Relaxed structures from a DFT study of interstitial H near the interface of GeO2 on Ge(110)

They can include metastable forms and reference structures, such as a clean host or a free molecule. Learned potentials proposed many of the starting structures, and made any amorphous part.

A periodic cell (Ge127H5O71, charge +1), relaxed in r2SCAN:
203
Lattice="11.3532 0 0 0 12.0419 0 -0.2367 0.3268 27.2834" pbc="T T T"
O 5.553 8.05 0.04
Ge 2.776 2.123 0.664
Ge 8.487 6.065 0.658
Ge 2.612 6.17 0.738
Ge 2.533 10.123 0.681
Ge 1.276 0.196 0.815
Ge 8.393 10.119 0.782
Ge 7.065 0.115 0.881
Ge 8.633 1.948 0.938
Ge 7.222 3.958 0.855
Ge 1.313 4.078 0.873
Ge 7.108 8.063 0.937
Ge 1.157 8.124 1.006
H 4.946 9.119 2.646
Ge 4.224 2.137 2.698
Ge 4.188 6.03 2.717
Ge 5.598 0.129 2.82
Ge 5.721 4.078 2.819
Ge 9.861 6.099 2.784
Ge 9.811 10.14 2.817
Ge 3.905 10.409 2.763
Ge -0.022 0.051 2.902
Ge 9.981 2.088 2.939
Ge -0.021 4.124 2.925
Ge 5.88 7.764 3.002
Ge 11.213 8.137 3.022
Ge 7.006 0.084 4.849
Ge 2.809 2.106 4.761
Ge 2.828 6.099 4.814
Ge 1.39 0.085 4.891
Ge 8.46 2.082 4.861
Ge 1.398 4.111 4.898
Ge 7.042 4.091 4.883
Ge 8.495 6.068 4.858
Ge 1.372 8.087 4.924
Ge 2.769 10.104 4.91
Ge 8.455 10.15 4.855
Ge 7.111 8.097 5.052
Ge 4.194 2.098 6.813
Ge -0.049 0.091 6.883
Ge 5.621 0.101 6.859
Ge 9.887 2.093 6.864
Ge -0.032 4.094 6.894
Ge 5.634 4.093 6.881
Ge 4.222 6.099 6.856
Ge 9.904 6.093 6.888
Ge -0.046 8.106 6.915
Ge 4.235 10.114 6.881
Ge 9.889 10.12 6.856
Ge 5.633 8.099 6.995
Ge 2.774 2.093 8.831
Ge 7.071 12.13 8.835
Ge 8.487 2.097 8.871
Ge 1.372 4.11 8.904
Ge 7.064 4.096 8.879
Ge 2.795 6.108 8.863
Ge 8.489 6.101 8.915
Ge 1.367 8.098 8.911
Ge 2.781 10.11 8.863
Ge 8.477 10.112 8.872
Ge 1.364 12.121 8.887
Ge 7.068 8.098 8.989
Ge 4.214 2.087 10.815
Ge 4.241 10.1 10.831
Ge 5.629 12.12 10.803
Ge 9.914 2.122 10.868
Ge -0.039 4.128 10.919
Ge 5.622 4.095 10.855
Ge 4.21 6.095 10.881
Ge -0.026 8.11 10.933
Ge 9.896 10.096 10.872
Ge -0.056 12.119 10.898
Ge 9.86 6.116 10.976
Ge 5.638 8.097 11.006
Ge 7.156 12.127 12.702
Ge 2.783 2.066 12.806
Ge 8.46 2.129 12.827
Ge 1.368 4.076 12.931
Ge 6.944 4.094 12.908
Ge 2.803 6.096 12.899
Ge 1.461 8.139 12.902
Ge 2.921 10.138 12.866
Ge 8.485 10.073 12.869
Ge 1.42 12.074 12.857
Ge 8.374 6.106 12.993
Ge 6.98 8.14 13.109
Ge 5.864 0.259 14.71
Ge 9.864 1.947 14.817
Ge 4.188 2.026 14.802
Ge -0.031 8.072 14.841
Ge -0.06 12.007 14.805
Ge 11.195 4.008 14.887
Ge 5.447 4.13 14.906
Ge 9.906 6.083 14.928
Ge 9.89 10.036 14.855
Ge 4.376 10.365 14.877
Ge 4.142 6.226 14.973
Ge 5.514 8.239 15.224
O 7.028 0.374 16.093
O 3.067 1.624 16.133
O 6.763 3.961 16.098
H 8.993 10.026 16.094
O 3.105 10.683 16.066
O 2.975 6.191 16.319
O 0.844 4.071 16.36
O 0.809 8.143 16.413
O 0.758 11.939 16.384
O 9.079 6.366 16.493
Ge 8.47 1.24 16.683
Ge 2.453 12.146 16.753
O 6.134 8.121 16.902
H 6.343 11.421 17.205
Ge 2.035 7.291 17.293
O 5.616 10.86 17.554
O 11.133 1.921 17.758
Ge 6.921 3.706 17.819
O 9.217 12.065 17.755
O 8.029 2.382 17.945
Ge 0.243 3.579 17.927
O 2.986 8.526 18.064
Ge 9.145 5.827 18.153
Ge 6.107 9.33 18.205
O 10.257 4.538 18.469
O 7.56 5.159 18.536
O 2.736 12.249 18.462
O 5.434 3.191 18.58
O 1.301 6.335 18.557
Ge 10.417 0.723 18.825
O 7.73 9.306 18.864
O 1.542 3.595 19.077
O 9.487 7.129 19.275
O 3.834 5.285 19.444
O 0.133 11.517 19.408
Ge 2.093 5.16 19.595
O 5.097 9.118 19.615
Ge 3.388 8.879 19.73
Ge 1.819 11.696 19.839
Ge 4.796 3.943 20.02
Ge 8.265 8.13 20.032
O 9.896 1.677 20.181
O 6.909 7.112 20.445
O 2.428 10.168 20.4
O 3.179 7.608 20.898
O 3.67 3.055 20.993
O 6.162 4.358 21.018
O 1.947 0.809 21.137
O 1.524 5.407 21.222
O 7.541 0.685 21.311
O 8.783 8.946 21.499
O 4.686 0.479 21.647
Ge 6.674 5.892 21.642
Ge 9.004 1.575 21.652
Ge 3.343 1.573 21.837
Ge 1.999 6.908 21.958
O 8.65 3.198 22.115
O 0.576 7.896 22.166
O 6.285 10.37 22.226
Ge 6.246 12.123 22.309
O 5.336 6.493 22.609
O 8.073 5.735 22.693
Ge 7.72 9.521 22.782
O 10.027 0.964 22.924
O 0.021 10.524 23.009
O 2.875 1.88 23.496
Ge 8.621 4.263 23.475
O 2.703 6.477 23.503
Ge 0.25 8.898 23.546
O 8.552 10.731 23.701
Ge 10.109 11.489 23.74
O 6.419 0.752 23.924
O 7.217 8.271 23.876
Ge 5.739 7.363 24.051
O 10.203 4.554 24.163
O 4.574 3.894 24.335
O 10.142 8.349 24.387
O 4.435 8.419 24.593
Ge 3.071 3.085 24.742
O 7.455 3.777 24.696
O 1.556 8.729 24.734
O 1.776 4.27 24.825
H 3.999 12.272 24.946
Ge 2.055 7.044 25.003
O 0.171 2.178 25.131
Ge 0.08 3.938 25.238
Ge 5.939 4.47 25.249
O 6.08 6.21 25.314
Ge 5.464 12.195 25.277
O 10.495 11.653 25.429
O 0.462 6.351 25.465
O 5.99 10.531 25.617
Ge 10.44 7.41 25.834
Ge 4.74 9.382 26.028
Ge 10.821 1.092 26.319
O 3.237 2.288 26.303
O 9.08 6.462 26.349
O 3.095 6.747 26.375
O 3.356 10.322 26.538
O 5.916 1.002 26.736
O 9.284 1.858 26.73
H 9.027 10.413 26.817
O 5.699 4.051 26.922
O 11.105 4.234 26.953
O 10.878 8.473 27.156

A periodic cell (Ge127H5O71, net moment 1 μB), relaxed in r2SCAN:
203
Lattice="11.3532 0 0 0 12.0419 0 -0.2367 0.3268 27.2834" pbc="T T T"
Ge 8.338 10.073 0.603
Ge 2.805 2.127 0.678
Ge 8.464 6.109 0.734
Ge 7.058 0.097 0.828
Ge 1.376 0.153 0.82
Ge 2.594 6.202 0.777
Ge 2.648 10.072 0.804
Ge 8.651 1.919 0.927
Ge 7.252 3.963 0.866
Ge 1.327 4.092 0.882
Ge 7.033 8.08 1.007
Ge 1.128 8.172 1.075
Ge 4.275 2.103 2.699
Ge 4.232 6.106 2.71
Ge 9.554 10.507 2.721
Ge 5.625 0.046 2.817
Ge 5.718 4.092 2.808
Ge 9.867 6.14 2.817
Ge 4.169 10.102 2.806
H 8.621 11.84 2.776
Ge 0.06 0.096 2.879
Ge 10.015 2.109 2.927
Ge -0.013 4.159 2.927
Ge 5.63 8.114 2.98
Ge 11.157 8.212 3.079
Ge 2.831 2.092 4.746
Ge 8.471 2.053 4.844
Ge 2.844 6.093 4.787
Ge 8.46 6.067 4.849
Ge 1.418 4.108 4.887
Ge 7.046 4.069 4.867
Ge 1.386 8.094 4.923
Ge 2.821 10.084 4.861
Ge 8.422 10.082 4.893
Ge 1.436 12.097 4.882
Ge 7.011 12.098 4.86
Ge 7.037 8.065 4.971
Ge 4.194 2.093 6.814
Ge 9.897 2.081 6.846
Ge 4.224 6.098 6.845
Ge 9.907 10.088 6.848
Ge 5.612 0.09 6.857
Ge -0.03 4.09 6.876
Ge 5.635 4.082 6.867
Ge 9.894 6.088 6.865
Ge -0.026 8.083 6.917
Ge 4.228 10.1 6.871
Ge -0.038 12.113 6.855
Ge 5.641 8.094 6.974
Ge 2.766 2.084 8.823
Ge 7.072 12.12 8.825
Ge 8.493 2.083 8.853
Ge 1.366 4.104 8.895
Ge 7.069 4.086 8.866
Ge 2.804 6.092 8.859
Ge 8.496 6.09 8.905
Ge 1.375 8.081 8.915
Ge 2.783 10.097 8.855
Ge 8.482 10.1 8.861
Ge 1.361 12.107 8.87
Ge 7.071 8.085 8.972
Ge 4.213 2.077 10.804
Ge 5.627 4.082 10.844
Ge 4.243 10.091 10.822
Ge 5.635 12.111 10.797
Ge 9.913 2.113 10.857
Ge -0.039 4.12 10.913
Ge 4.216 6.082 10.878
Ge -0.024 8.099 10.93
Ge 9.897 10.087 10.863
Ge -0.054 12.11 10.885
Ge 9.859 6.108 10.971
Ge 5.643 8.087 10.993
Ge 7.156 12.119 12.701
Ge 2.787 2.058 12.8
Ge 8.462 2.12 12.819
Ge 1.419 12.069 12.847
Ge 1.367 4.067 12.926
Ge 6.943 4.085 12.901
Ge 2.805 6.086 12.896
Ge 1.463 8.13 12.897
Ge 2.92 10.132 12.854
Ge 8.488 10.065 12.863
Ge 8.373 6.098 12.987
Ge 6.98 8.134 13.1
Ge 5.865 0.249 14.709
Ge 9.863 1.937 14.812
Ge 4.191 2.019 14.797
Ge -0.029 8.062 14.834
Ge 9.893 10.027 14.849
Ge -0.057 11.999 14.799
Ge 11.195 4 14.884
Ge 5.448 4.125 14.899
Ge 9.905 6.075 14.921
Ge 4.368 10.36 14.864
Ge 4.141 6.222 14.973
Ge 5.514 8.237 15.215
O 7.022 0.36 16.102
O 3.073 1.618 16.133
O 6.767 3.958 16.092
H 9.001 10.016 16.091
O 3.107 10.677 16.066
O 2.99 6.197 16.335
O 0.842 4.068 16.362
O 0.8 8.128 16.413
O 0.759 11.941 16.381
O 9.088 6.363 16.493
Ge 8.467 1.23 16.68
Ge 2.454 12.141 16.751
O 6.123 8.127 16.901
H 6.329 11.419 17.221
Ge 2.031 7.29 17.299
O 5.605 10.867 17.59
O 11.135 1.922 17.769
Ge 6.923 3.704 17.813
O 9.219 12.06 17.754
O 8.025 2.375 17.943
Ge 0.247 3.58 17.931
O 2.953 8.543 18.078
Ge 9.15 5.828 18.154
Ge 6.094 9.325 18.212
O 10.26 4.538 18.477
O 7.566 5.156 18.53
O 2.737 12.247 18.46
O 5.431 3.202 18.572
O 1.3 6.33 18.561
Ge 10.416 0.717 18.827
O 7.719 9.299 18.865
O 1.549 3.598 19.078
O 9.489 7.135 19.273
O 0.138 11.511 19.401
O 3.836 5.296 19.451
Ge 2.095 5.164 19.606
O 5.086 9.084 19.62
Ge 3.372 8.876 19.744
Ge 1.821 11.703 19.841
Ge 4.8 3.951 20.018
Ge 8.264 8.129 20.036
O 9.886 1.653 20.189
O 6.92 7.096 20.442
O 2.44 10.185 20.417
O 3.138 7.607 20.907
O 3.666 3.065 20.983
O 6.172 4.351 21.011
O 1.934 0.829 21.128
O 1.516 5.399 21.23
O 7.513 0.712 21.332
O 8.771 8.96 21.497
O 4.667 0.485 21.625
Ge 6.679 5.885 21.648
Ge 8.992 1.579 21.661
Ge 3.333 1.586 21.835
Ge 1.964 6.905 21.977
O 8.673 3.217 22.094
O 0.526 7.877 22.164
O 6.271 10.38 22.208
Ge 6.216 12.132 22.318
O 5.326 6.488 22.589
O 8.075 5.732 22.701
Ge 7.701 9.533 22.779
O 10.004 0.977 22.945
O -0.032 10.516 22.965
O 2.871 1.901 23.49
Ge 8.624 4.255 23.479
O 2.666 6.486 23.522
Ge 0.209 8.901 23.536
O 8.521 10.755 23.695
Ge 10.092 11.492 23.744
O 7.2 8.267 23.849
O 6.341 0.756 23.934
Ge 5.725 7.354 24.038
O 10.199 4.526 24.183
O 4.568 3.912 24.332
O 10.115 8.375 24.41
O 4.418 8.41 24.559
Ge 3.064 3.107 24.742
O 7.447 3.745 24.675
O 1.544 8.766 24.688
O 1.757 4.28 24.813
H 3.92 12.222 24.938
Ge 2.023 7.087 25.019
O 0.212 2.146 25.146
Ge 5.945 4.458 25.249
Ge 0.079 3.901 25.253
O 6.101 6.194 25.279
Ge 5.384 12.179 25.285
O 10.519 11.63 25.422
O 0.435 6.396 25.482
O 5.95 10.523 25.598
Ge 10.428 7.463 25.879
Ge 4.73 9.339 26.021
Ge 10.883 1.046 26.342
O 3.243 2.321 26.3
O 9.065 6.538 26.42
O 3.054 6.82 26.4
O 3.343 10.246 26.565
H 8.948 10.303 26.63
O 5.816 0.999 26.737
O 9.353 1.837 26.743
O 5.727 4.056 26.925
O -0.234 4.23 26.958
O 10.912 8.563 27.15
O 5.364 8.262 27.217

A periodic cell (Ge127H5O71, net moment 1 μB), relaxed in r2SCAN:
203
Lattice="11.3532 0 0 0 12.0419 0 -0.2367 0.3268 27.2834" pbc="T T T"
O 5.707 8.079 0.12
Ge 8.568 6.007 0.554
Ge 2.784 2.11 0.679
Ge 7.418 8.106 0.68
Ge 8.52 10.228 0.713
Ge 2.592 6.181 0.765
Ge 2.6 10.075 0.789
Ge 7.056 0.118 0.905
Ge 1.322 0.153 0.852
Ge 8.645 1.936 0.943
Ge 7.233 3.953 0.854
Ge 1.326 4.072 0.87
Ge 1.132 8.129 1.01
H 7.03 7.984 2.228
Ge 4.239 2.132 2.701
Ge 4.183 6.094 2.719
Ge 5.558 0.07 2.824
Ge 5.704 4.115 2.806
Ge 9.841 6.102 2.754
Ge 4.055 10.156 2.826
Ge 9.803 10.159 2.832
Ge -0.016 0.057 2.921
Ge 9.982 2.09 2.946
Ge 11.325 4.131 2.921
Ge 11.187 8.141 3.023
Ge 5.383 8.154 3.149
Ge 6.986 0.092 4.834
Ge 2.793 2.12 4.754
Ge 2.799 6.102 4.801
Ge 8.418 6.116 4.804
Ge 8.397 10.134 4.844
Ge 1.377 0.101 4.913
Ge 8.433 2.093 4.853
Ge 1.373 4.117 4.908
Ge 7.019 4.107 4.868
Ge 1.362 8.107 4.921
Ge 2.751 10.132 4.888
Ge 6.976 8.118 4.993
Ge 5.592 0.102 6.846
Ge 4.175 2.107 6.805
Ge 4.195 6.119 6.844
Ge 9.847 6.117 6.842
Ge 9.854 10.124 6.836
Ge 11.259 0.108 6.879
Ge 9.841 2.106 6.869
Ge 5.606 4.108 6.869
Ge 11.266 4.109 6.88
Ge 11.276 8.113 6.899
Ge 4.195 10.117 6.872
Ge 5.61 8.116 7.004
Ge 2.74 2.105 8.815
Ge 7.039 12.134 8.827
Ge 8.445 2.106 8.87
Ge 1.332 4.125 8.886
Ge 7.034 4.112 8.87
Ge 2.767 6.116 8.852
Ge 8.461 6.115 8.898
Ge 1.336 8.107 8.899
Ge 2.75 10.123 8.858
Ge 8.454 10.119 8.863
Ge 1.328 12.132 8.878
Ge 7.038 8.109 8.997
Ge 4.183 2.098 10.801
Ge 5.594 4.107 10.847
Ge 4.21 10.105 10.829
Ge 5.598 12.126 10.795
Ge 9.887 2.133 10.859
Ge -0.062 4.138 10.912
Ge 4.18 6.104 10.876
Ge -0.049 8.117 10.926
Ge 9.873 10.104 10.863
Ge -0.082 12.13 10.894
Ge 9.835 6.125 10.961
Ge 5.612 8.104 11.011
Ge 7.131 12.134 12.694
Ge 2.763 2.076 12.8
Ge 8.438 2.136 12.819
Ge 1.345 4.086 12.927
Ge 6.919 4.102 12.901
Ge 2.783 6.105 12.9
Ge 1.436 8.145 12.901
Ge 2.894 10.146 12.864
Ge 8.464 10.079 12.863
Ge 1.399 12.085 12.851
Ge 8.351 6.115 12.983
Ge 6.956 8.148 13.111
Ge 5.844 0.264 14.704
Ge 4.17 2.033 14.796
Ge 9.85 1.951 14.805
Ge -0.05 8.073 14.845
Ge 9.872 10.041 14.849
Ge -0.074 12.011 14.799
Ge 11.178 4.014 14.884
Ge 5.429 4.138 14.901
Ge 9.883 6.086 14.921
Ge 4.352 10.369 14.869
Ge 4.128 6.237 14.974
Ge 5.505 8.252 15.229
O 7.012 0.382 16.09
O 3.051 1.631 16.133
O 6.742 3.969 16.101
H 8.977 10.036 16.09
O 3.106 10.687 16.086
O 2.966 6.186 16.328
O 0.824 4.085 16.364
O 0.787 8.129 16.423
O 0.745 11.939 16.381
O 9.063 6.361 16.494
Ge 8.461 1.241 16.67
Ge 2.438 12.152 16.752
O 6.135 8.155 16.908
H 6.335 11.448 17.206
Ge 2.023 7.286 17.298
O 5.621 10.901 17.6
O 9.21 12.068 17.747
O 11.13 1.927 17.759
Ge 6.915 3.705 17.817
O 8.033 2.389 17.933
Ge 0.234 3.587 17.931
O 2.981 8.521 18.063
Ge 9.134 5.829 18.155
Ge 6.109 9.357 18.214
O 10.252 4.547 18.484
O 7.553 5.156 18.541
O 2.718 12.258 18.463
O 5.445 3.175 18.598
O 1.304 6.336 18.578
Ge 10.408 0.725 18.818
O 7.728 9.319 18.885
O 1.532 3.598 19.084
O 9.479 7.137 19.272
O 3.84 5.268 19.442
O 0.122 11.521 19.411
Ge 2.099 5.156 19.607
O 5.094 9.128 19.618
Ge 3.387 8.875 19.728
Ge 1.81 11.693 19.839
Ge 4.803 3.933 20.032
Ge 8.262 8.133 20.043
O 9.877 1.675 20.172
O 6.913 7.102 20.449
O 2.415 10.159 20.392
O 3.202 7.598 20.892
O 3.68 3.033 20.996
O 6.158 4.36 21.039
O 1.952 0.796 21.144
O 1.565 5.394 21.246
O 7.545 0.661 21.329
O 8.788 8.933 21.515
O 4.696 0.447 21.625
Ge 9.002 1.567 21.653
Ge 6.69 5.89 21.657
Ge 3.359 1.546 21.84
Ge 2.041 6.9 21.976
O 8.637 3.189 22.108
O 0.616 7.889 22.158
O 6.3 10.347 22.253
Ge 6.245 12.101 22.323
O 5.367 6.511 22.629
O 8.098 5.726 22.695
Ge 7.745 9.515 22.812
O 10.046 0.968 22.913
O 0.027 10.516 22.959
O 2.919 1.843 23.504
Ge 8.653 4.251 23.475
O 2.763 6.504 23.519
Ge 0.283 8.904 23.528
O 8.579 10.743 23.706
Ge 10.145 11.493 23.727
O 6.384 0.744 23.932
O 7.254 8.266 23.915
O 10.259 4.508 24.114
Ge 5.778 7.352 24.087
O 4.603 3.872 24.328
O 10.181 8.342 24.365
Ge 3.1 3.061 24.745
O 7.492 3.757 24.696
O 4.478 8.389 24.665
O 1.602 8.777 24.705
O 1.804 4.243 24.776
Ge 2.128 7.108 25.016
H 3.982 12.226 24.983
O 0.208 2.146 25.144
Ge 0.119 3.904 25.221
Ge 5.968 4.435 25.25
O 6.127 6.176 25.323
Ge 5.451 12.172 25.3
O 0.543 6.373 25.424
O 10.579 11.642 25.401
O 6.008 10.518 25.615
Ge 10.493 7.381 25.798
Ge 4.798 9.353 26.107
Ge 10.872 1.062 26.346
O 3.249 2.28 26.311
O 9.198 6.323 26.259
O 3.125 6.805 26.418
O 3.393 10.252 26.612
O 5.916 0.993 26.742
O 9.323 1.819 26.749
H 9.24 10.708 26.827
O 5.716 4.014 26.917
O -0.215 4.237 26.922
O 10.861 8.452 27.135

A periodic cell (Ge127H5O71, net moment 1 μB), relaxed in r2SCAN:
203
Lattice="11.3532 0 0 0 12.0419 0 -0.2367 0.3268 27.2834" pbc="T T T"
Ge 8.409 6.079 0.563
Ge 2.765 2.124 0.694
Ge 7.226 3.935 0.839
Ge 2.615 6.157 0.75
Ge 2.643 10.089 0.761
Ge 8.412 10.094 0.796
Ge 7.086 0.096 0.912
Ge 1.33 0.152 0.86
Ge 1.281 4.089 0.901
Ge 8.647 1.929 0.955
Ge 1.19 8.132 0.987
Ge 7.047 8.085 0.99
Ge 4.252 2.129 2.698
Ge 4.224 6.105 2.711
H 8.556 7.705 2.697
Ge 5.572 0.059 2.815
Ge 5.717 4.108 2.803
Ge 9.621 6.444 2.76
Ge 4.158 10.085 2.783
Ge 9.839 10.176 2.824
Ge -0.011 0.091 2.914
Ge 11.273 4.204 2.938
Ge 9.992 2.131 2.951
Ge 5.638 8.098 2.973
Ge 11.294 8.213 3.027
Ge 2.812 2.115 4.74
Ge 7.011 0.071 4.823
Ge 2.841 6.098 4.795
Ge 2.821 10.11 4.85
Ge 8.443 10.115 4.845
Ge 1.419 0.083 4.877
Ge 8.453 2.074 4.856
Ge 1.385 4.132 4.882
Ge 7.036 4.084 4.873
Ge 8.441 6.085 4.921
Ge 1.414 8.105 4.945
Ge 7.027 8.098 4.987
Ge 5.621 0.099 6.838
Ge 4.193 2.106 6.803
Ge 4.224 6.113 6.846
Ge 9.887 10.119 6.838
Ge -0.037 0.086 6.863
Ge 9.892 2.091 6.852
Ge -0.029 4.095 6.891
Ge 5.63 4.1 6.874
Ge 9.899 6.091 6.899
Ge -0.048 8.105 6.907
Ge 4.215 10.126 6.871
Ge 5.625 8.123 6.977
Ge 2.775 2.092 8.824
Ge 7.068 12.135 8.82
Ge 8.491 2.097 8.86
Ge 1.374 4.111 8.9
Ge 7.066 4.099 8.869
Ge 2.796 6.11 8.853
Ge 8.487 6.107 8.923
Ge 1.364 8.102 8.902
Ge 2.774 10.118 8.858
Ge 8.478 10.115 8.858
Ge 1.355 12.126 8.881
Ge 7.062 8.104 8.971
Ge 4.214 2.089 10.808
Ge 5.623 4.097 10.846
Ge 4.239 10.103 10.822
Ge 5.631 12.122 10.793
Ge 9.911 2.127 10.863
Ge -0.039 4.133 10.915
Ge 4.211 6.098 10.872
Ge -0.026 8.113 10.926
Ge 9.893 10.099 10.861
Ge -0.06 12.124 10.892
Ge 9.858 6.122 10.98
Ge 5.64 8.101 10.994
Ge 7.155 12.129 12.696
Ge 2.785 2.069 12.801
Ge 8.459 2.132 12.823
Ge 1.417 12.08 12.849
Ge 1.367 4.08 12.928
Ge 6.942 4.098 12.903
Ge 2.806 6.099 12.892
Ge 1.46 8.142 12.896
Ge 2.918 10.143 12.856
Ge 8.486 10.075 12.862
Ge 8.373 6.11 12.996
Ge 6.979 8.145 13.101
Ge 5.865 0.259 14.705
Ge 9.863 1.948 14.814
Ge 4.189 2.027 14.797
Ge -0.03 8.073 14.836
Ge 9.891 10.038 14.848
Ge -0.057 12.009 14.8
Ge 11.195 4.011 14.885
Ge 5.448 4.132 14.901
Ge 9.903 6.086 14.93
Ge 4.369 10.368 14.864
Ge 4.145 6.231 14.968
Ge 5.517 8.247 15.216
O 7.031 0.367 16.091
O 3.072 1.625 16.133
O 6.76 3.962 16.1
H 8.998 10.027 16.089
O 3.118 10.683 16.076
O 2.981 6.192 16.319
O 0.842 4.071 16.363
O 0.81 8.143 16.409
O 0.762 11.941 16.38
O 9.086 6.371 16.501
Ge 8.47 1.238 16.682
Ge 2.456 12.147 16.752
O 6.138 8.142 16.896
H 6.345 11.43 17.209
Ge 2.035 7.29 17.289
O 5.626 10.883 17.594
O 11.133 1.92 17.763
Ge 6.917 3.704 17.82
O 9.218 12.065 17.757
O 8.023 2.377 17.945
Ge 0.242 3.578 17.929
O 2.981 8.526 18.066
Ge 9.144 5.826 18.159
Ge 6.111 9.339 18.209
O 10.253 4.534 18.473
O 7.559 5.157 18.535
O 2.736 12.255 18.461
O 5.431 3.192 18.584
O 1.299 6.331 18.55
Ge 10.417 0.721 18.829
O 7.733 9.298 18.87
O 1.54 3.596 19.08
O 9.485 7.125 19.286
O 3.83 5.283 19.447
O 0.138 11.514 19.405
Ge 2.089 5.163 19.597
O 5.098 9.106 19.615
Ge 3.388 8.874 19.732
Ge 1.824 11.697 19.839
Ge 4.793 3.942 20.026
Ge 8.262 8.125 20.045
O 9.899 1.667 20.19
O 2.435 10.169 20.399
O 6.91 7.101 20.453
O 3.173 7.601 20.894
O 3.666 3.051 20.994
O 6.16 4.357 21.02
O 1.951 0.807 21.138
O 1.51 5.413 21.218
O 7.548 0.659 21.305
O 8.778 8.945 21.508
O 4.69 0.479 21.644
Ge 9.001 1.561 21.659
Ge 6.677 5.886 21.657
Ge 3.345 1.569 21.847
Ge 1.992 6.91 21.963
O 8.619 3.18 22.111
O 0.578 7.912 22.162
O 6.284 10.365 22.235
Ge 6.248 12.119 22.314
O 5.338 6.486 22.619
O 8.084 5.72 22.692
Ge 7.72 9.519 22.799
O 10.027 0.969 22.938
O 0.027 10.535 23.002
O 2.869 1.873 23.5
Ge 8.612 4.24 23.48
O 2.694 6.471 23.502
Ge 0.259 8.911 23.55
O 8.554 10.743 23.695
Ge 10.117 11.491 23.753
O 6.424 0.778 23.913
O 7.219 8.255 23.876
Ge 5.731 7.361 24.065
O 10.201 4.489 24.154
O 4.557 3.887 24.329
O 10.146 8.382 24.386
O 4.425 8.427 24.565
O 7.437 3.765 24.692
O 1.567 8.726 24.73
Ge 3.055 3.081 24.753
O 1.754 4.26 24.801
Ge 2.042 7.032 25.007
H 4.015 12.339 24.971
O 0.203 2.141 25.171
Ge 0.073 3.898 25.25
Ge 5.92 4.455 25.252
O 6.071 6.196 25.316
Ge 5.481 12.224 25.284
O 0.436 6.356 25.432
O 10.514 11.63 25.438
O 5.983 10.546 25.553
Ge 10.43 7.424 25.828
Ge 4.73 9.408 25.997
O 3.222 2.308 26.321
O 9.043 6.482 26.277
Ge 10.863 1.046 26.364
O 3.082 6.709 26.367
O 3.354 10.352 26.522
O 5.966 1 26.744
O 9.329 1.829 26.764
H 9.039 10.429 26.825
O 5.687 4.016 26.917
O 11.096 4.242 26.95
O 10.876 8.458 27.167
O 5.316 8.381 27.253
